Calculated properties

formula	method	remark	result
Cu3NbSe4(110) with a HgCdTe2(100) [zincblende (110)] overlayer	r2SCAN+rVV10	-	work of separation per unit area 0.514 J/m2; shortest nearest-neighbour distance across the interface 2.48 Å; potential step due to the interface dipole 0.0183 eV
Pd(111) with an As(0001) overlayer	r2SCAN+rVV10	-	work of separation per unit area 2.20 J/m2; shortest nearest-neighbour distance across the interface 2.34 Å; work function of As minus that of Pd -0.915 eV
Cu(100) with a La2BiO2(101) overlayer	r2SCAN+rVV10	-	work of separation per unit area 1.68 J/m2; shortest nearest-neighbour distance across the interface 2.57 Å; work function of La2BiO2 minus that of Cu -1.30 eV
TaSi2(0001) with an Ag(111) overlayer, coincidence cell 3	r2SCAN+rVV10	-	work of separation per unit area 2.27 J/m2; shortest nearest-neighbour distance across the interface 2.52 Å; work function of Ag minus that of TaSi2 0.234 eV
Im-3m K(110) on Cmcm CaPtO3(110)	r2SCAN+rVV10	this method failed a lab check: work of separation	work of separation per unit area 2.09 J/m2
hexagonal C(0001) with a PtAl(110) overlayer	r2SCAN+rVV10	-	work of separation per unit area 0.380 J/m2; shortest nearest-neighbour distance across the interface 3.08 Å; work function of PtAl minus that of C 0.461 eV
P63/m Ba4Ta2O9(10-12) on Pmc21 ScAlN2(010) [wurtzite (10-10)], fit 3	r2SCAN+rVV10	-	work of separation per unit area 1.04 J/m2; shortest nearest-neighbour distance across the interface 2.02 Å; potential step due to the interface dipole -0.917 eV
I41/a SrAu2O4(112) on P42/mnm TiO2(110)	r2SCAN+rVV10	-	work of separation per unit area 1.59 J/m2; shortest nearest-neighbour distance across the interface 1.67 Å; potential step due to the interface dipole 0.831 eV
SrO2(001) with a RhF3(10-14) overlayer	r2SCAN+rVV10	-	work of separation per unit area 1.54 J/m2; shortest nearest-neighbour distance across the interface 1.94 Å; potential step due to the interface dipole 3.35 eV
Ta2O5(100) with an YCu5(10-10) overlayer	r2SCAN+rVV10	this method failed a lab check: work of separation	work of separation per unit area 1.74 J/m2
MgO2H2(0001) with a MoO3(100) overlayer	r2SCAN+rVV10	-	work of separation per unit area 0.313 J/m2; shortest nearest-neighbour distance across the interface 2.18 Å; potential step due to the interface dipole 2.53 eV
Fm-3m Na2Se(111) on C2/c Bi2Se3O10(100)	r2SCAN+rVV10	-	work of separation per unit area 0.436 J/m2; shortest nearest-neighbour distance across the interface 2.23 Å; potential step due to the interface dipole -2.32 eV
cubic HfO2(111) with a PdTe2(0001) overlayer	r2SCAN+rVV10	this method failed a lab check: work of separation	work of separation per unit area 0.345 J/m2
Ba2PdF6(100) with a TiRu(100) overlayer	r2SCAN+rVV10	this method failed a lab check: work of separation	work of separation per unit area 1.57 J/m2
AgInS2(110) with a RbCl(110) overlayer	r2SCAN+rVV10	-	work of separation per unit area 0.410 J/m2; shortest nearest-neighbour distance across the interface 2.53 Å; potential step due to the interface dipole -1.98 eV
Sr2SnS4(010) with a Lu2Sn2O7(110) overlayer, coincidence cell 2	r2SCAN+rVV10	-	work of separation per unit area 0.955 J/m2; shortest nearest-neighbour distance across the interface 2.38 Å; potential step due to the interface dipole 0.712 eV
CoPt(001) with a TiAl3(001) overlayer	r2SCAN+rVV10	-	work of separation per unit area 5.38 J/m2; shortest nearest-neighbour distance across the interface 2.57 Å; work function of TiAl3 minus that of CoPt -1.03 eV
P4/nmm TaMoN(001) on F-43m ZnS(110)	r2SCAN+rVV10	this method failed a lab check: work of separation	work of separation per unit area 0.819 J/m2
SrCaSn(100) with a BAs(110) overlayer	r2SCAN+rVV10	-	work of separation per unit area 0.848 J/m2; shortest nearest-neighbour distance across the interface 2.69 Å; potential step due to the interface dipole 2.41 eV
RbLaS2(0001) with a TiGe2(010) overlayer	r2SCAN+rVV10	this method failed a lab check: work of separation	work of separation per unit area 0.277 J/m2
As2Te3(100) with a NiGe(101) overlayer	r2SCAN+rVV10	this method failed a lab check: work of separation	work of separation per unit area 0.808 J/m2
IrF3(01-12) with a MgAu(100) overlayer, coincidence cell 2	r2SCAN+rVV10	this method failed a lab check: work of separation	work of separation per unit area 2.98 J/m2
Y4C5(010) with a PrMg(110) overlayer, coincidence cell 3	r2SCAN+rVV10	-	work of separation per unit area 2.37 J/m2; shortest nearest-neighbour distance across the interface 2.16 Å; work function of PrMg minus that of Y4C5 0.477 eV
Pnma IrSi(101) on Cm B4C(010)	r2SCAN+rVV10	this method failed a lab check: work of separation	work of separation per unit area 3.44 J/m2
I41/amd TaBO4(110) on P42/mnm SnO2(100)	r2SCAN+rVV10	-	work of separation per unit area 2.15 J/m2; shortest nearest-neighbour distance across the interface 1.90 Å; potential step due to the interface dipole 0.367 eV
Fm-3m HfC(100) on Fm-3m Au(100)	r2SCAN+rVV10	-	work of separation per unit area 2.30 J/m2; shortest nearest-neighbour distance across the interface 2.17 Å; work function of HfC minus that of Au -0.988 eV
ScNiSb(110) with a Ga2Se3(010) overlayer, coincidence cell 2	r2SCAN+rVV10	-	work of separation per unit area 1.35 J/m2; shortest nearest-neighbour distance across the interface 2.24 Å; potential step due to the interface dipole 0.705 eV
P63/mmc Zr2InN(10-10) on Pm-3m Ca3SnO(110)	r2SCAN+rVV10	this method failed a lab check: work of separation	work of separation per unit area 0.825 J/m2
TmOI(001) with a NbRuSb(100) overlayer	r2SCAN+rVV10	-	work of separation per unit area 0.569 J/m2; shortest nearest-neighbour distance across the interface 2.81 Å; potential step due to the interface dipole 0.330 eV
Ba3As2O8(0001) with a V3B4(001) overlayer, coincidence cell 2	r2SCAN+rVV10	this method failed a lab check: work of separation	work of separation per unit area 0.582 J/m2
F-43m SiC(110) on F-43m InP(110)	r2SCAN+rVV10	-	work of separation per unit area 2.17 J/m2; shortest nearest-neighbour distance across the interface 1.84 Å; potential step due to the interface dipole -0.314 eV
trigonal La2O3(01-11) with a Ba4Sb2O(001) overlayer	r2SCAN+rVV10	-	work of separation per unit area 0.570 J/m2; shortest nearest-neighbour distance across the interface 2.52 Å; potential step due to the interface dipole 0.630 eV